Co(0001) (clean surface), ordered monolayer of the phosphonic acid C4H11O3P (R-PO(OH)2 → RPO3H* + ½ H2, R = butyl), 4.76 molecules per square nanometre, with 1 in the computational cell | BEEF-vdW on rev-vdW-DF2 geometries (remark: not checked against measurements; uncertain by about 0.2 μB) | adsorption-induced change in the spin magnetic moment of the ferromagnetic slab: 0.0 μB per molecule